Computed values

| Formula | Space group | Case | Method | Remark | Ionisation energy [eV] | measured |
|---|---|---|---|---|---|---|
| GaAlSbBi | - | (11-20) film, about 9 Å thick (on the ordered crystal's own axes) | HSE06@PBE | - | 4.65 | - |
| 4H-tin(IV) sulfide | - | 2D sheet, 2 layers | HSE06@PBE | - | 7.27 | SnS2 (P-3m1): ionisation energy = 6.54 eV |
| ScInN2 | - | (110) film, about 9 Å thick ({100} on the underlying cubic axes), with Al for the outermost Sc | DFT-PBE | - | 4.29 | - |
| ordered GaP0.5Sb0.5 | - | (11-20) slab, about 8 Å thick, with Bi for the outermost Sb | DFT-PBE | - | 4.64 | - |
| ScAlN2 | P4/mmm | (110) surface, 8.7 Å film | DFT-HSE06 | - | 4.31 | - |
| rhombohedral ordered Mg0.5Zn0.5O | R-3m | (11-20) surface, 7.6 Å film | DFT-PBE | - | 4.72 | - |
| Janus SnSSe | - | 2D sheet, 5 layers | r2SCAN+rVV10 | doubtful | 6.69 | - |
| aluminum antimonide (AlSb) | - | (110) surface, 4.4 Å film | DFT-PBEsol | - | 5.16 | ionisation energy = 5.22 eV (single crystal, (110) face, 2e+17 carriers per cm³, 300 K, p-type, photoemission threshold) |
| rhombohedral PbSrF4 | R-3m | (11-20) surface, 8.4 Å film | DFT (LDA) | - | 6.71 | - |
| tetragonal ordered MgSn0.5Si0.5N2 | I-4 | (100) surface, 4.7 Å film | DFT-PBE | - | 4.38 | - |
| rhombohedral Cs2HF | R-3m | (11-20) surface, 4.3 Å film | r2SCAN+D3(BJ) | - | 3.24 | - |
| orthorhombic ordered W0.5Mo0.5Te2 | Pmma | 2D sheet, 2 layers | rev-vdW-DF2 | - | 4.87 | - |
| CuPt-ordered Ga0.5Al0.5As | - | (11-20) surface, 10.1 Å film | HSE06@PBE | - | 5.50 | - |
| rhombohedral ordered Sn0.5Ge0.5Se0.5Te0.5 | R3m | (11-20) surface, 4.2 Å film | optB88-vdW | - | 5.10 | - |
| monoclinic ordered GaTe0.25Se0.75 | Cm | 2D sheet, 1 layer | PBE+D3 | doubtful | 5.48 | - |
| trigonal ordered GaP0.5As0.5 | P3m1 | (11-20) surface, 5.9 Å film | DFT-PBEsol | - | 5.48 | - |